Computed values

CaHg2ZnS4 (P3m1) | MS-PBEl (remark: doubtful: it includes the strain energy of another functional's geometry) | E_form: -0.6 eV atom⁻¹
intermetallic PdNi2ZnCd2 (#107) | AM05 | E_form: -0.2 eV atom⁻¹
MgHgIn2F10 (magnesium mercury indium fluoride) (#2) | PBEsol | E_form: -2.4 eV atom⁻¹
Ag2Bi2O2SSe (#99) | PBEsol (remark: doubtful: it includes the strain energy of another functional's geometry) | E_form: -0.7 eV atom⁻¹